DFT results

Formula  Space group  System  Functional  Result
CuP2  P21/c  (001) slab, 10.5 Å thin film  DFT (PBE)  work function 5.22 eV
Cd2AsBr  P3m1  (11-20) slab, 9.0 Å thin film  HSE06 hybrid DFT  ionization potential 5.54 eV